Relaxed structures from a DFT study of Fe on Si's site at the C core of the Lomer edge dislocation in SiC (F-43m)

They can include metastable forms and reference structures, such as a clean host or a free molecule. Learned potentials proposed many of the starting structures, and made any amorphous part.

The defect in the dipole's cell (C280FeSi279, charge +1, net moment 3.1 μB), relaxed in r2SCAN:
560
Lattice="15.3561 -15.482 -1.5404 15.3562 15.482 1.5401 0 0 12.3218" pbc="T T T"
Si 15.321 -13.818 0.001
C 16.972 -12.725 0
C 13.923 -12.648 0
Si 15.749 -9.398 0
Si 18.826 -9.446 -0.001
Si 12.739 -9.321 0
Si 9.729 -9.208 0
C 20.429 -8.359 -0.001
C 14.277 -8.266 -0.001
C 17.313 -8.306 -0.001
C 8.188 -8.195 0
C 11.271 -8.208 0
Si 6.648 -5.162 0
Si 9.725 -5.162 0
Si 12.734 -5.074 -0.001
Si 15.729 -4.99 -0.001
Si 18.816 -4.95 0
Si 21.948 -4.9 0.007
Si 25.14 -4.901 0.007
C 8.187 -4.177 0
C 5.178 -4.059 0.001
C 11.197 -4.059 -0.001
C 14.162 -3.905 -0.001
C 17.21 -3.86 0
C 20.333 -3.792 0.002
C 23.543 -3.777 -0.016
C 26.754 -3.793 0.004
Si 7.037 -1.041 0
Si 9.337 -1.041 0
Si 4.181 -0.677 0
Si 12.191 -0.676 -0.001
Si 1.133 -0.581 0.001
Si 15.24 -0.581 -0.001
Si 18.342 -0.511 0
Si 28.745 -0.511 0.002
Si 21.515 -0.347 0.009
Si 25.573 -0.347 0.011
C 15.076 -14.902 1.541
Si 14.078 -11.563 1.542
Si 17.125 -11.632 1.541
C 18.76 -10.563 1.54
C 15.666 -10.489 1.541
C 12.678 -10.375 1.54
Si 8.187 -7.183 1.54
Si 11.273 -7.188 1.54
Si 14.287 -7.198 1.54
Si 17.323 -7.195 1.54
Si 20.427 -7.215 1.54
Si 23.544 -7.219 1.54
C 6.64 -6.177 1.541
C 9.735 -6.177 1.54
C 12.778 -6.119 1.54
C 15.786 -6.083 1.54
C 18.864 -6.078 1.54
C 21.98 -6.055 1.54
Si 8.187 -3.175 1.54
Si 5.251 -3.018 1.541
Si 11.122 -3.018 1.54
Si 14.033 -2.822 1.539
Si 17.08 -2.757 1.539
Si 20.231 -2.653 1.539
Si 26.858 -2.653 1.541
Fe 23.544 -2.469 1.54
C 6.771 -2.049 1.54
C 9.603 -2.049 1.54
C 3.934 -1.757 1.541
C 12.44 -1.756 1.54
C 15.452 -1.667 1.539
C 18.529 -1.607 1.539
C 28.558 -1.607 1.541
C 21.649 -1.421 1.539
C 25.438 -1.422 1.541
Si 6.238 1.436 1.54
Si 10.134 1.437 1.54
Si 3.053 1.599 1.541
Si 13.32 1.599 1.54
Si 16.409 1.665 1.539
Si 19.427 1.765 1.539
Si 27.66 1.765 1.541
Si 22.256 2.084 1.539
Si 24.833 2.085 1.541
C 8.188 2.408 1.54
C 4.782 2.654 1.54
C 11.592 2.654 1.54
C 14.759 2.757 1.54
C 17.809 2.834 1.54
C 20.701 3.047 1.54
C 26.387 3.048 1.54
C 23.544 3.324 1.54
Si 6.621 5.941 1.54
Si 9.754 5.941 1.54
Si 12.905 6.036 1.54
Si 15.982 6.084 1.54
Si 18.992 6.161 1.54
Si 22.001 6.274 1.54
C 8.187 7.105 1.539
C 11.302 7.122 1.539
C 14.418 7.176 1.54
C 17.454 7.216 1.54
C 20.46 7.274 1.54
Si 18.996 10.409 1.541
Si 12.915 10.532 1.542
Si 16.002 10.492 1.541
C 14.521 11.622 1.541
C 17.569 11.576 1.541
Si 15.319 -13.818 3.082
C 16.971 -12.725 3.081
C 13.921 -12.648 3.083
Si 15.749 -9.398 3.081
Si 18.826 -9.446 3.081
Si 12.739 -9.321 3.081
Si 9.729 -9.208 3.081
C 20.429 -8.359 3.081
C 14.277 -8.266 3.08
C 17.313 -8.306 3.081
C 8.188 -8.195 3.081
C 11.271 -8.208 3.081
Si 6.648 -5.162 3.081
Si 9.725 -5.162 3.08
Si 12.734 -5.074 3.08
Si 15.729 -4.99 3.08
Si 18.816 -4.95 3.079
Si 21.948 -4.9 3.073
Si 25.14 -4.9 3.073
C 8.187 -4.177 3.08
C 5.178 -4.059 3.081
C 11.197 -4.059 3.08
C 14.162 -3.905 3.08
C 17.21 -3.86 3.079
C 20.334 -3.792 3.077
C 23.544 -3.777 3.096
C 26.754 -3.793 3.078
Si 7.037 -1.041 3.081
Si 9.337 -1.041 3.08
Si 4.181 -0.677 3.081
Si 12.191 -0.676 3.08
Si 1.133 -0.581 3.081
Si 15.24 -0.581 3.08
Si 18.342 -0.511 3.079
Si 28.745 -0.511 3.08
Si 21.515 -0.347 3.069
Si 25.573 -0.346 3.071
C 5.901 0.378 3.081
C 10.473 0.378 3.08
C 2.804 0.516 3.081
C 13.57 0.517 3.08
C 16.655 0.58 3.08
C 19.739 0.69 3.086
C 27.348 0.69 3.088
C 22.724 1.068 3.079
C 24.364 1.068 3.08
Si 8.187 3.576 3.081
Si 4.908 3.76 3.081
Si 11.466 3.76 3.08
Si 14.605 3.85 3.08
Si 17.653 3.919 3.081
Si 20.608 4.098 3.08
Si 26.48 4.098 3.081
Si 23.544 4.286 3.081
C 6.596 4.78 3.081
C 9.778 4.781 3.081
C 12.971 4.918 3.081
C 16.065 4.992 3.081
C 19.054 5.107 3.081
C 22.013 5.269 3.081
C 25.075 5.269 3.081
Si 11.304 8.267 3.081
Si 14.408 8.287 3.081
Si 17.444 8.284 3.081
Si 20.458 8.295 3.08
C 9.751 9.426 3.081
C 12.867 9.404 3.081
C 15.945 9.398 3.081
C 18.953 9.363 3.081
Si 14.651 12.724 3.081
Si 17.697 12.66 3.081
C 16.278 13.814 3.081
C 15.068 -14.906 4.621
Si 14.077 -11.563 4.623
Si 17.125 -11.633 4.622
C 18.76 -10.563 4.622
C 15.666 -10.489 4.622
C 12.678 -10.375 4.621
Si 8.187 -7.183 4.621
Si 11.273 -7.188 4.621
Si 14.287 -7.198 4.621
Si 17.324 -7.194 4.62
Si 20.429 -7.211 4.621
Si 23.544 -7.213 4.62
C 6.64 -6.176 4.621
C 9.735 -6.177 4.621
C 12.778 -6.119 4.62
C 15.786 -6.083 4.62
C 18.865 -6.076 4.62
C 21.982 -6.047 4.623
Si 8.187 -3.175 4.621
Si 5.25 -3.018 4.621
Si 11.124 -3.018 4.62
Si 14.038 -2.821 4.62
Si 17.094 -2.758 4.619
Si 20.254 -2.667 4.615
Si 26.834 -2.668 4.617
Si 23.545 -2.501 4.595
C 6.771 -2.049 4.621
C 9.604 -2.049 4.62
C 3.931 -1.758 4.621
C 12.443 -1.757 4.62
C 15.462 -1.668 4.619
C 18.557 -1.609 4.618
C 28.53 -1.61 4.619
C 21.765 -1.472 4.611
C 25.323 -1.472 4.612
Si 6.237 1.436 4.621
Si 10.135 1.436 4.621
Si 3.051 1.598 4.622
Si 13.322 1.599 4.621
Si 16.411 1.664 4.621
Si 19.429 1.764 4.622
Si 27.659 1.764 4.624
Si 22.255 2.083 4.618
Si 24.834 2.083 4.62
C 8.188 2.408 4.621
C 4.781 2.654 4.621
C 11.593 2.654 4.621
C 14.76 2.756 4.621
C 17.81 2.833 4.623
C 20.701 3.047 4.621
C 26.387 3.048 4.622
C 23.544 3.322 4.621
Si 6.621 5.941 4.621
Si 9.754 5.941 4.622
Si 12.905 6.036 4.622
Si 15.982 6.084 4.621
Si 18.992 6.162 4.621
Si 22.002 6.274 4.621
C 8.187 7.105 4.622
C 11.302 7.122 4.622
C 14.418 7.176 4.622
C 17.454 7.216 4.621
C 20.46 7.274 4.621
Si 18.996 10.409 4.621
Si 12.915 10.532 4.621
Si 16.002 10.492 4.621
C 14.521 11.622 4.621
C 17.569 11.576 4.621
C 23.544 -3.694 6.146
Si 15.315 -13.821 6.162
C 13.917 -12.652 6.161
C 16.969 -12.726 6.161
Si 15.749 -9.397 6.161
Si 18.827 -9.445 6.162
Si 12.739 -9.32 6.161
Si 9.729 -9.208 6.161
C 20.431 -8.356 6.162
C 14.277 -8.265 6.161
C 17.314 -8.305 6.161
C 8.188 -8.195 6.161
C 11.271 -8.208 6.161
Si 6.648 -5.162 6.161
Si 9.726 -5.162 6.161
Si 12.735 -5.073 6.16
Si 15.731 -4.989 6.16
Si 18.82 -4.949 6.159
Si 21.962 -4.881 6.155
Si 25.126 -4.881 6.156
C 8.187 -4.177 6.161
C 5.177 -4.059 6.162
C 11.198 -4.059 6.16
C 14.164 -3.905 6.16
C 17.214 -3.859 6.16
C 20.339 -3.789 6.158
C 26.748 -3.79 6.16
Si 7.036 -1.041 6.161
Si 9.337 -1.041 6.161
Si 4.179 -0.677 6.162
Si 12.194 -0.676 6.16
Si 1.127 -0.582 6.162
Si 15.246 -0.582 6.16
Si 18.353 -0.516 6.159
Si 28.734 -0.516 6.161
Si 21.546 -0.362 6.157
Si 25.542 -0.362 6.159
C 5.899 0.377 6.161
C 10.475 0.378 6.161
C 2.8 0.515 6.162
C 13.574 0.516 6.16
C 16.663 0.577 6.16
C 19.758 0.675 6.16
C 27.329 0.675 6.161
C 22.727 1.068 6.16
C 24.361 1.068 6.161
Si 8.187 3.576 6.162
Si 4.908 3.76 6.162
Si 11.466 3.76 6.161
Si 14.606 3.85 6.162
Si 17.654 3.919 6.162
Si 20.608 4.099 6.161
Si 26.479 4.099 6.162
Si 23.544 4.286 6.161
C 6.596 4.781 6.162
C 9.778 4.781 6.162
C 12.971 4.919 6.162
C 16.065 4.992 6.162
C 19.054 5.107 6.161
C 22.013 5.269 6.161
C 25.074 5.269 6.161
Si 11.302 8.271 6.162
Si 14.407 8.288 6.162
Si 17.443 8.285 6.161
Si 20.457 8.295 6.161
C 9.749 9.435 6.164
C 12.866 9.405 6.161
C 15.944 9.399 6.162
C 18.953 9.363 6.162
Si 14.637 12.723 6.161
Si 17.692 12.66 6.162
C 16.269 13.813 6.161
C 15.068 -14.906 7.702
Si 14.077 -11.563 7.7
Si 17.125 -11.633 7.701
C 18.76 -10.563 7.701
C 15.666 -10.489 7.7
C 12.678 -10.375 7.701
Si 8.187 -7.183 7.701
Si 11.273 -7.187 7.701
Si 14.288 -7.197 7.701
Si 17.326 -7.193 7.701
Si 20.434 -7.205 7.701
Si 23.544 -7.207 7.701
C 6.64 -6.176 7.701
C 9.735 -6.176 7.701
C 12.779 -6.118 7.701
C 15.788 -6.082 7.7
C 18.867 -6.074 7.701
C 21.989 -6.033 7.701
Si 8.187 -3.175 7.701
Si 5.249 -3.017 7.702
Si 11.124 -3.017 7.701
Si 14.039 -2.821 7.7
Si 17.095 -2.759 7.7
Si 20.255 -2.667 7.7
Si 26.833 -2.668 7.702
Si 23.544 -2.522 7.701
C 6.77 -2.049 7.701
C 9.604 -2.049 7.701
C 3.93 -1.758 7.702
C 12.444 -1.757 7.701
C 15.463 -1.669 7.7
C 18.559 -1.611 7.7
C 28.528 -1.611 7.702
C 21.771 -1.478 7.7
C 25.316 -1.478 7.702
Si 6.236 1.435 7.702
Si 10.136 1.436 7.701
Si 3.05 1.598 7.702
Si 13.324 1.598 7.701
Si 16.415 1.662 7.7
Si 19.437 1.758 7.7
Si 27.651 1.758 7.702
Si 22.255 2.083 7.7
Si 24.833 2.083 7.702
C 8.188 2.408 7.701
C 4.78 2.654 7.702
C 11.594 2.654 7.701
C 14.762 2.755 7.701
C 17.815 2.829 7.701
C 20.702 3.047 7.701
C 26.386 3.047 7.701
C 23.544 3.321 7.701
Si 6.622 5.943 7.702
Si 9.753 5.944 7.702
Si 12.904 6.037 7.702
Si 15.981 6.085 7.701
Si 18.992 6.162 7.701
Si 22.002 6.275 7.701
C 8.187 7.109 7.702
C 11.3 7.126 7.703
C 14.417 7.177 7.702
C 17.454 7.216 7.702
C 20.46 7.274 7.701
Si 18.995 10.409 7.702
Si 12.912 10.533 7.701
Si 15.999 10.493 7.702
C 14.517 11.622 7.702
C 17.567 11.576 7.702
Si 15.319 -13.819 9.241
C 16.971 -12.725 9.241
C 13.921 -12.649 9.239
Si 15.749 -9.397 9.241
Si 18.827 -9.445 9.24
Si 12.739 -9.321 9.241
Si 9.729 -9.208 9.241
C 20.431 -8.356 9.239
C 14.277 -8.265 9.241
C 17.314 -8.305 9.24
C 8.188 -8.195 9.241
C 11.271 -8.208 9.241
Si 6.648 -5.162 9.241
Si 9.726 -5.162 9.241
Si 12.735 -5.073 9.241
Si 15.731 -4.989 9.241
Si 18.82 -4.949 9.242
Si 21.962 -4.881 9.246
Si 25.126 -4.881 9.247
C 8.187 -4.177 9.241
C 5.177 -4.059 9.242
C 11.198 -4.059 9.241
C 14.164 -3.905 9.241
C 17.214 -3.859 9.241
C 20.339 -3.79 9.242
C 26.748 -3.79 9.244
Si 7.036 -1.041 9.242
Si 9.337 -1.041 9.241
Si 4.179 -0.677 9.242
Si 12.194 -0.676 9.241
Si 1.127 -0.583 9.242
Si 15.246 -0.582 9.241
Si 18.353 -0.516 9.241
Si 28.734 -0.516 9.243
Si 21.546 -0.362 9.243
Si 25.542 -0.362 9.245
C 5.899 0.377 9.242
C 10.475 0.377 9.241
C 2.8 0.515 9.242
C 13.574 0.516 9.241
C 16.663 0.577 9.241
C 19.759 0.675 9.241
C 27.329 0.674 9.242
C 22.727 1.068 9.241
C 24.361 1.068 9.243
Si 8.187 3.577 9.241
Si 4.908 3.76 9.241
Si 11.466 3.76 9.241
Si 14.606 3.849 9.241
Si 17.654 3.919 9.239
Si 20.609 4.099 9.24
Si 26.479 4.099 9.242
Si 23.544 4.286 9.241
C 6.596 4.781 9.241
C 9.778 4.781 9.241
C 12.971 4.919 9.241
C 16.065 4.992 9.241
C 19.054 5.107 9.241
C 22.013 5.269 9.241
C 25.074 5.269 9.241
Si 11.297 8.278 9.242
Si 14.405 8.289 9.242
Si 17.443 8.285 9.242
Si 20.457 8.295 9.241
C 9.742 9.448 9.242
C 12.864 9.407 9.242
C 15.943 9.399 9.242
C 18.952 9.363 9.242
Si 14.635 12.723 9.242
Si 17.69 12.66 9.242
C 16.267 13.813 9.242
C 23.544 -3.694 9.256
C 15.076 -14.902 10.782
Si 14.078 -11.563 10.781
Si 17.126 -11.632 10.781
C 18.76 -10.563 10.781
C 15.667 -10.489 10.781
C 12.678 -10.375 10.781
Si 8.187 -7.183 10.781
Si 11.273 -7.188 10.781
Si 14.287 -7.198 10.781
Si 17.324 -7.194 10.781
Si 20.429 -7.211 10.78
Si 23.544 -7.213 10.782
C 6.64 -6.177 10.782
C 9.735 -6.177 10.781
C 12.778 -6.119 10.781
C 15.786 -6.083 10.781
C 18.865 -6.076 10.781
C 21.982 -6.047 10.778
Si 8.187 -3.175 10.781
Si 5.25 -3.018 10.782
Si 11.124 -3.018 10.781
Si 14.038 -2.821 10.781
Si 17.094 -2.759 10.782
Si 20.254 -2.668 10.786
Si 26.834 -2.668 10.787
Si 23.544 -2.502 10.808
C 6.771 -2.049 10.782
C 9.604 -2.049 10.781
C 3.93 -1.758 10.782
C 12.443 -1.757 10.781
C 15.462 -1.668 10.781
C 18.557 -1.609 10.783
C 28.53 -1.61 10.784
C 21.765 -1.472 10.79
C 25.323 -1.472 10.792
Si 6.237 1.436 10.781
Si 10.135 1.436 10.781
Si 3.051 1.598 10.782
Si 13.322 1.599 10.781
Si 16.411 1.664 10.78
Si 19.429 1.764 10.778
Si 27.659 1.764 10.78
Si 22.255 2.083 10.782
Si 24.834 2.083 10.784
C 8.188 2.408 10.781
C 4.781 2.654 10.782
C 11.593 2.654 10.781
C 14.76 2.756 10.781
C 17.81 2.833 10.779
C 20.702 3.047 10.78
C 26.387 3.048 10.781
C 23.544 3.322 10.781
Si 6.622 5.943 10.781
Si 9.753 5.944 10.781
Si 12.904 6.037 10.781
Si 15.982 6.085 10.781
Si 18.992 6.162 10.781
Si 22.001 6.274 10.781
C 8.187 7.109 10.78
C 11.3 7.126 10.78
C 14.417 7.176 10.781
C 17.454 7.216 10.782
C 20.46 7.274 10.781
Si 18.995 10.409 10.782
Si 12.912 10.533 10.783
Si 15.999 10.493 10.782
C 14.517 11.622 10.783
C 17.567 11.576 10.782
C 5.901 0.378 12.322
C 10.473 0.378 12.321
C 2.803 0.516 12.322
C 13.57 0.517 12.321
C 16.655 0.58 12.321
C 19.739 0.69 12.314
C 27.348 0.69 12.316
C 22.724 1.069 12.322
C 24.364 1.069 12.324
Si 8.187 3.577 12.321
Si 4.908 3.76 12.321
Si 11.466 3.76 12.321
Si 14.605 3.85 12.321
Si 17.653 3.919 12.32
Si 20.608 4.098 12.321
Si 26.48 4.098 12.322
Si 23.544 4.286 12.321
C 6.597 4.781 12.321
C 9.778 4.781 12.321
C 12.97 4.919 12.321
C 16.064 4.992 12.321
C 19.054 5.107 12.321
C 22.013 5.269 12.321
C 25.075 5.269 12.321
Si 11.302 8.271 12.321
Si 14.407 8.288 12.322
Si 17.443 8.285 12.322
Si 20.457 8.295 12.322
C 9.749 9.435 12.319
C 12.866 9.405 12.323
C 15.944 9.399 12.322
C 18.953 9.363 12.322
Si 14.637 12.723 12.324
Si 17.691 12.66 12.323
C 16.268 13.813 12.323
